Computed values

Within HSE, Hf on Al's site next to Sc on Al's site in wurtzite AlN (space group P63mc) (charge -1, spin 1, about Cs symmetry, nucleus: Hf with 5 N at 2.05 to 2.79 Å, part of the defect and with the most spin) is found to have an integrated spin magnetization in the atom's Voronoi volume of 0.659 electrons, a s-projected spin magnetization within the atom's PAW sphere of 0.006 electrons, a p-projected spin magnetization within the atom's PAW sphere of 0.008 electrons and a Nd↑ − Nd↓ in the atom's PAW sphere of 0.498 electrons.
F on O's site next to Hf on Zr's site in monoclinic ZrO2 (space group P21/c) (charge 0, spin 1/2, on the O site with 3 Zr at a mean 2.09 Å, about C1 symmetry, nucleus: Zr with 7 O at 2.07 to 2.26 Å, 3.39 Å from the atom with the most spin) was studied in PBEsol on HSE06 geometries, where its integrated spin magnetization in the atom's Voronoi volume equals 0.044 electrons.